Calculated properties

Task: estimate the r²SCAN result for GaAuBa [P-6m2, hexagonal].
Answer: average QTAIM atomic volume of Ba 27.8 Å3, average QTAIM atomic volume of Au 32.4 Å3 and average QTAIM atomic volume of Ga 24.7 Å3

Q: What does r²SCAN give for ScCr2C2 [Fddd]?
A: The average QTAIM atomic volume of Sc is 10.3 Å3, the average QTAIM atomic volume of Cr is 9.7 Å3 and the average QTAIM atomic volume of C is 13.0 Å3.

Q: What does r²SCAN+U give for CaCr4P4O16 [P1, triclinic]?
A: The average QTAIM atomic volume of Ca is 12.6 Å3, the average QTAIM atomic volume of Cr is 9.4 Å3, the average QTAIM atomic volume of P is 2.8 Å3 and the average QTAIM atomic volume of O is 14.7 Å3.

Task: estimate the r²SCAN result for Sc3P2 [Pnma, orthorhombic].
Answer: average QTAIM atomic volume of Sc 12.8 Å3 and average QTAIM atomic volume of P 28.4 Å3

Task: estimate the r²SCAN result for NbTa2TiC4 [P2/m, monoclinic].
Answer: average QTAIM atomic volume of Ti 8.0 Å3, average QTAIM atomic volume of Ta 10.6 Å3, average QTAIM atomic volume of Nb 10.7 Å3 and average QTAIM atomic volume of C 11.9 Å3

Task: estimate the r²SCAN result for Mg2InGa [P4/mmm].
Answer: average QTAIM atomic volume of Mg 7.4 Å3, average QTAIM atomic volume of In 36.0 Å3 and average QTAIM atomic volume of Ga 31.6 Å3

Q: What does r²SCAN+rVV10 give for MgYLa2N [P4/mmm, tetragonal]?
A: The average QTAIM atomic volume of La is 28.7 Å3, the average QTAIM atomic volume of Y is 23.1 Å3, the average QTAIM atomic volume of Mg is 33.7 Å3 and the average QTAIM atomic volume of N is 16.1 Å3.

Task: estimate the r²SCAN result for K2CdTe2O6 [R-3m, rhombohedral].
Answer: average QTAIM atomic volume of K 19.9 Å3, average QTAIM atomic volume of Cd 14.4 Å3, average QTAIM atomic volume of Te 19.8 Å3 and average QTAIM atomic volume of O 17.2 Å3

Q: What does r²SCAN give for VTi4S8 [C2/m, monoclinic]?
A: The average QTAIM atomic volume of Ti is 9.0 Å3, the average QTAIM atomic volume of V is 10.3 Å3 and the average QTAIM atomic volume of S is 23.8 Å3.

Task: estimate the r²SCAN result for HfRh3Zn2 [P-3m1].
Answer: average QTAIM atomic volume of Hf 11.9 Å3, average QTAIM atomic volume of Rh 17.5 Å3 and average QTAIM atomic volume of Zn 11.3 Å3

Task: estimate the r²SCAN result for CrTlP2S7 [C2, monoclinic].
Answer: average QTAIM atomic volume of Tl 32.9 Å3, average QTAIM atomic volume of Cr 9.9 Å3, average QTAIM atomic volume of P 10.2 Å3 and average QTAIM atomic volume of S 28.2 Å3

Q: What does r²SCAN+rVV10 give for ErPmK2Te4 [P2/m, monoclinic]?
A: The average QTAIM atomic volume of K is 22.2 Å3, the average QTAIM atomic volume of Pm is 20.6 Å3, the average QTAIM atomic volume of Er is 17.3 Å3 and the average QTAIM atomic volume of Te is 50.1 Å3.